Calculated properties

Within transition-state theory on rev-vdW-DF2//r2SCAN+rVV10, the reaction O-H* + Hf(MeCp)2Me(OMe) → O-Hf(MeCp)2Me* + MeOH (Hf(MeCp)2Me(OMe) = methoxo(methyl)bis(methylcyclopentadienyl)hafnium) at a full inhibitor layer of aniline (bound by aniline + OH* → C6H6N* + H2O; 4.2 per nm²) on amorphous HfO2 with 6.7 OH per nm² (1.19 nm² cell, gas at 10 Pa) (remark: not checked against measurements; a surface atom is drawn up, over an unknown barrier; from a constrained structure, not a true saddle; one patch of a glass that a learned potential made; the final products' energy is unknown; with estimated vibrations) is found to have a log10 of the net rate per site in s⁻¹, ignoring competing reactions (150 °C) of -39.3, a log10 of the net rate per site in s⁻¹, ignoring competing reactions (250 °C) of -32.6 and a log10 of the net rate per site in s⁻¹, ignoring competing reactions (350 °C) of -28.0.
The reaction [C4H9S]* + HfCl4 → Cl* + [C4H9S]HfCl3 at a full inhibitor layer of butanethiol (bound by BuSH → C4H9S* + H*; 0.7 per nm²) on dehydrated amorphous SiO₂ with 1.4 free OH groups per nm² and strained, exposed Si atoms (1.45 nm² cell, gas at 10 Pa) was studied in transition-state theory on HSE06-D3(BJ)//r2SCAN+rVV10 (remark: not checked against measurements; one patch of a glass that a learned potential made; the slab has a lower form; with estimated vibrations), where its log10 of the net rate per site in s⁻¹, ignoring competing reactions (150 °C) equals -6.5, its log10 of the net rate per site in s⁻¹, ignoring competing reactions (250 °C) equals -5.2 and its log10 of the net rate per site in s⁻¹, ignoring competing reactions (350 °C) equals -4.5.
Within transition-state theory on optB88-vdW//r2SCAN+rVV10, the reaction Mo(NtBu)2(NMe2)2 → Mo(NtBu)2(NMe2)* + NMe2* (Mo(NtBu)2(NMe2)2 = bis(tert-butylimido)bis(dimethylamido)molybdenum) at a full inhibitor layer of ethanol (bound by EtOH → C2H5O* + ½ H2; 6.7 per nm²) on bare tungsten(110) (1.48 nm² cell, gas at 10 Pa) (remark: not checked against measurements; a higher saddle may lie on the way; a product has no bond to the surface, and might desorb; an unconfirmed saddle; the inhibitors move aside, over an unknown barrier; with estimated vibrations) is found to have a log10 of the net rate per site in s⁻¹, ignoring competing reactions (150 °C) of -43.8, a log10 of the net rate per site in s⁻¹, ignoring competing reactions (250 °C) of -36.7 and a log10 of the net rate per site in s⁻¹, ignoring competing reactions (350 °C) of -31.8.
The reaction MoO2Cl2 → MoOCl2* + O* at a full inhibitor layer of butanethiol (bound by BuSH → C4H9S* + ½ H2; 5.7 per nm²), less one molecule per cell, on bare ruthenium(0001) (1.57 nm² cell, gas at 10 Pa) was studied in transition-state theory on rev-vdW-DF2//r2SCAN+rVV10 (remark: not checked against measurements; from a constrained structure, not a true saddle; the adsorbed precursor is ionized, so this holds only at about one per cell; the inhibitors move aside, over an unknown barrier; the product can fall back, so it assumes a further step that takes 1 s; the top may be a constrained point on the way into the layer; with estimated vibrations), where its log10 of the net rate per site in s⁻¹, ignoring competing reactions (250 °C) equals -0.1, its log10 of the net rate per site in s⁻¹, ignoring competing reactions (400 °C) equals -1.6 and its log10 of the net rate per site in s⁻¹, ignoring competing reactions (550 °C) equals -3.7.
Within transition-state theory on optB88-vdW//r2SCAN+rVV10, the reaction NH2* + EtOH → OEt* + NH3 (EtOH = ethanol) on amorphous Si₃N₄, surface groups: 4.3 NH₂/nm² + 4.3 NH/nm² (1.16 nm² cell, gas at 10 Pa) (remark: r2SCAN+rVV10 missed its lab check on sticking probabilities; its edge-sharing tetrahedra may be unusually reactive; one patch of a glass that a learned potential made; the slab has a lower form; with estimated vibrations) is found to have a log10 of the net rate per site in s⁻¹, ignoring competing reactions (150 °C) of -10.0, a log10 of the net rate per site in s⁻¹, ignoring competing reactions (250 °C) of -8.4, a log10 of the net rate per site in s⁻¹, ignoring competing reactions (350 °C) of -7.3 and a log10 of the net rate per site in s⁻¹, ignoring competing reactions (450 °C) of -6.4.
The reaction [C2H5S]* + Mo(CO)6 → [C2H5S]Mo(CO)5* + CO at a full inhibitor layer of ethanethiol (bound by EtSH + OH* → C2H5S* + H2O; 4.5 per nm²) on amorphous Al₂O₃ surface bearing 7.2 OH groups per nm² (1.11 nm² cell, gas at 10 Pa) was studied in transition-state theory on rev-vdW-DF2//r2SCAN+rVV10 (remark: not checked against measurements; one patch of a glass that a learned potential made; the slab has a lower form; with estimated vibrations), where its log10 of the net rate per site in s⁻¹, ignoring competing reactions (150 °C) equals -10.7, its log10 of the net rate per site in s⁻¹, ignoring competing reactions (250 °C) equals -8.6 and its log10 of the net rate per site in s⁻¹, ignoring competing reactions (350 °C) equals -7.2.
Within transition-state theory on r2SCAN+rVV10, the reaction MoO2Cl2 → MoO2Cl* + Cl* at a full inhibitor layer of diethyl sulfide (bound by Et2S → C2H5S* + C2H5*; 2.2 per nm²), less one molecule per cell, on TiN (100), bare (1.78 nm² cell, gas at 10 Pa) (remark: not checked against measurements; from a constrained structure, not a true saddle; the product can fall back, so it assumes a further step that takes 1 s; with estimated vibrations) is found to have a log10 of the net rate per site in s⁻¹, ignoring competing reactions (250 °C) of -5.4, a log10 of the net rate per site in s⁻¹, ignoring competing reactions (400 °C) of -4.0 and a log10 of the net rate per site in s⁻¹, ignoring competing reactions (550 °C) of -3.0.